Simulation summary

| Formula | Case | Method | Remark | Total electron-impact ionization cross section at 15 eV [Å²] | Total electron-impact ionization cross section at 20 eV [Å²] | Total electron-impact ionization cross section at 30 eV [Å²] | Total electron-impact ionization cross section at 50 eV [Å²] | Total electron-impact ionization cross section at 70 eV [Å²] | Total electron-impact ionization cross section at 100 eV [Å²] |
|---|---|---|---|---|---|---|---|---|---|
| gaseous NH2 | name: amino radical | binary-encounter-Bethe (BEB) theory on Hartree-Fock orbitals with an ωB97M-V threshold | not checked against measurements | 0.160 | 0.653 | 1.46 | 2.23 | 2.46 | 2.46 |
| gaseous SnCl2(OH)2 | name: dichlorodihydroxotin | binary-encounter-Bethe (BEB) theory on Hartree-Fock orbitals with an ωB97M-V threshold | not checked against measurements | 0.785 | 3.44 | 7.43 | 11.0 | 11.9 | 11.8 |
| gaseous CF3NF2 | name: pentafluoromethylamine | binary-encounter-Bethe (BEB) theory on Hartree-Fock orbitals with an ωB97M-V threshold | not checked against measurements | 0.112 | 0.430 | 2.36 | 5.09 | 6.45 | 7.22 |
| gaseous CH3F | name: fluoromethane | binary-encounter-Bethe (BEB) theory on Hartree-Fock orbitals with an ωB97M-V threshold | not checked against measurements | 0.201 | 0.776 | 2.03 | 3.33 | 3.80 | 3.93 |